First-principles data

Task: estimate the r2SCAN result for PtPdZnGa in P4mm, #99 (on the lattice of PtPdAgGa).
Answer: bulk modulus K 122 GPa

Q: What does PBEsol give for Mn4Pd8MgGaBi2 in C2/m?
A: The bulk modulus K is 127 GPa.

Task: estimate the PET-OMat-S (machine-learned potential) result for Cu12Si5 in R32, #155.
Answer: bulk modulus K 132 GPa

Q: What does PBEsol give for Nb4Ag in I4/m, #87 (on the lattice of Mo4Ag)?
A: The bulk modulus K is 260 GPa.

Task: estimate the PET-OMat-S (machine-learned potential) result for YCrFeCoC in Pmmm, #47.
Answer: bulk modulus K 140 GPa

Task: estimate the PBEsol result for Pb2Mo2NO5 in P4/mmm, #123.
Answer: bulk modulus K 209 GPa

Q: What does SevenNet-0 (machine-learned potential) give for InCoSb in F-43m, #216?
A: The bulk modulus K is 104 GPa.

Q: What does PET-OMAD-S (machine-learned potential) give for Cd6Mg2Se5Te3 in P3m1?
A: The bulk modulus K is 44 GPa.